First-principles data

- triclinic NaCuPu2O8 (P-1): r²SCAN NN Pu–O separation 1.82 angstrom, NN Cu–O separation 1.97 angstrom, NN Na–O separation 2.13 angstrom
- Hf2AgGa3 (Cm): r²SCAN occupation n_5d per Hf atom 3.1, occupied Hf 5d band center relative to the Fermi level -2.19 eV, occupation n_4d per Ag atom 9.6, occupied Ag 4d band center relative to the Fermi level -5.88 eV, occupation n_4s per Ga atom 1.0, occupied Ga 4s band center relative to the Fermi level -7.39 eV
- Cs4PuF10 (C2/m): r²SCAN+U magnetic moment 0.27 μB/atom
- orthorhombic Mg2NiP (Amm2): r²SCAN formation energy per atom -0.46 eV/atom